Calculated properties

[PBEsol+DMFT at 600 K with a fixed double counting, paramagnetic] Ti5P3 (P63/mcm, no. 193): Eg (DMFT, paramagnetic) = 0.0 eV, DMFT mass renormalization = 1.23, coefficient of the T-linear electronic heat capacity per formula unit in DMFT = 24.7 mJ/(mol K²), largest single-axis instantaneous local moment from dynamical mean-field theory = 1.64 Bohr magnetons, largest dynamically screened local magnetic moment along a single axis in the paramagnetic phase (DMFT) = 0.23 Bohr magnetons
[PBEsol+DMFT at 600 K with a fixed double counting, paramagnetic] Y12Co6Ga (Im-3): Eg (DMFT, paramagnetic) = 0.0 eV, DMFT mass renormalization = 1.18, coefficient of the T-linear electronic heat capacity per formula unit in DMFT = 42.2 mJ/(mol K²), largest single-axis instantaneous local moment from dynamical mean-field theory = 1.42 Bohr magnetons, largest dynamically screened local magnetic moment along a single axis in the paramagnetic phase (DMFT) = 0.15 Bohr magnetons
[r2SCAN meta-GGA] ScNi2Si2 (I4/mmm, no. 139): magnetization M = 0.00 μ_B/atom
[r2SCAN meta-GGA] (11-21)-oriented Hf6RuSb2 surface (P-62m, no. 189): specific surface energy = 1.66 J/m²